First-principles data

r2SCAN+rVV10 shifted to the HSE06 gap run on C₁₄H₂₀CuN₄O₁₂Zn (No. 2) finished: RI at 589 nm (vibration direction 28° from a) = 1.57, refractive index at 589 nm in a direction 63° from the b axis = 2.15, refractive index at 589 nm in a direction 39° from the b axis = 2.16
r²SCAN run on V₂CSb (No. 166) finished: real part of the dielectric function at 633 nm = -8.2, Im(ε) at 633 nm = 23
r²SCAN run on SrAl₂SiO₆ (No. 15) finished: valence-band hole effective mass at an angle of 11° to the reciprocal axis a* = 1.6 m_0, hole effective mass m_h* at 11° from [001] = 3.5 m_0, b-axis hole effective mass = 6.7 m_0
r²SCAN run on YAuOSe (No. 129) finished: band-gap shift per unit pressure = 24.8 meV/GPa, calculated band-gap deformation potential dE_g/d ln V = -2.15 eV, calculated V(∂E_g^dir/∂V) = -2.15 eV, bulk modulus of elasticity = 86.5 GPa
r²SCAN run on Sr₂IrZn₇ (No. 115) finished: interband ε_2 at 0.5 eV = 85, interband ε_2 at 0.75 eV = 56, interband ε_2 at 1 eV = 45, interband ε_2 at 1.25 eV = 27, interband ε_2 at 1.5 eV = 20, interband ε_2 at 2 eV = 12
r2SCAN+rVV10 run on C32H28N2S4 (P-1) finished: average net Bader charge per C atom = 0.02 e, average net Bader charge per H atom = 0.06 e, average net Bader charge per N atom = -1.29 e, average net Bader charge per S atom = 0.07 e
r²SCAN run on Ca₈Al (No. 139) finished: resistivity–mean free path product along the worst axis = 27.9 ×10⁻¹⁶ Ω m²
r²SCAN run on FeNiRh4Ga2 (P4/mmm) finished: resistivity–mean free path product along the worst axis = 22.7 ×10⁻¹⁶ Ω m², spin polarisation of the current = 76 %
r²SCAN run on LiTiTe₂ (No. 164) finished: slope of ln(magnetic moment) vs. ln(volume) = 0.28, bulk modulus of elasticity = 39.7 GPa
r²SCAN run on SrRh₂GeSi (No. 129) finished: interband ε_2 at 3 eV = 8.6, interband ε_2 at 5 eV = 5.5
r²SCAN run on Sc8Rh2Al (Imm2) finished: average net Bader charge per Sc atom = 1.26 e, average net Bader charge per Rh atom = -3.65 e, average net Bader charge per Al atom = -2.76 e
r2SCAN+rVV10 run on Rb2TaBr4F2 (C2/m) finished: splitting between the top valence band and the next same-spin band = 2.07 eV
r²SCAN run on Ba₂InHfO₆ (No. 225) finished: abs. cross section per particle volume (small sphere in water, 400–700 nm) = 1.2 μm²/μm³, abs. cross section per particle volume (small sphere in water, 700–1350 nm) = 22 μm²/μm³
r²SCAN run on SrRh₂Si₂ (No. 70) finished: Si-site V_zz = 5.99 ×10²¹ V/m², EFG asymmetry parameter η at the Si site = 0.64
r2SCAN+U run on CrPO₄ (No. 62) finished: mean Bader basin volume V_Bader of Cr = 7.9 Å^3, mean Bader basin volume V_Bader of P = 2.7 Å^3, mean Bader basin volume V_Bader of O = 13.4 Å^3
r²SCAN run on Co₂RhAl₃ (No. 123) finished: average net Bader charge per Co atom = -1.96 e, average net Bader charge per Rh atom = -2.14 e, average net Bader charge per Al atom = 2.02 e
r²SCAN run on Hf₂ZnAl₂ (No. 12) finished: volume = 17.9 Å³/atom
r2SCAN shifted to the HSE06 gap + spin-orbit coupling run on Na₃BiCl₆ (No. 5) finished: direct absorption edge (α = 1 μm⁻¹) = 3.95 eV, calculated optical absorption onset relative to E_g = 0.04 eV, direct absorption edge (α = 10 μm⁻¹) = 3.95 eV, direct absorption coefficient at 589 nm = 0.00 per μm, ideal solar cell efficiency η (thickness L = 0.5 μm, direct absorption) = 0.0 %
r²SCAN run on Sr₂Cu₃Si₅ (No. 72) finished: resistivity–mean free path product along the worst axis = 44.2 ×10⁻¹⁶ Ω m²
r²SCAN run on SrCo₃P₂ (No. 12) finished: slope of ln(magnetic moment) vs. ln(volume) = 0.28, bulk modulus of elasticity = 86.8 GPa
r2SCAN+U run on NaGa₂UI₈ (No. 10) finished: Na-site V_zz = 0.20 ×10²¹ V/m², EFG asymmetry parameter η at the Na site = 0.29, magnitude of C_Q(Na) = 0.512 MHz, highest zero-field quadrupole resonance frequency of the Na nuclei = 0.260 MHz, Ga-site V_zz = 3.21 ×10²¹ V/m², EFG asymmetry parameter η at the Ga site = 0.38
r²SCAN run on GdPuO₄ (No. 141) finished: hole effective mass m_h* in the (001) plane = 1.5 m_0, hole effective mass along the c axis = 1.1 m_0
r2SCAN+U run on ZnCoF₅ (No. 15) (remark: elastically unstable) finished: elastic stiffness constant C46 = 13.6 GPa
r²SCAN run on Ti₉O₂N₄ (No. 165) finished: DOS at the Fermi level = 0.42 per eV per atom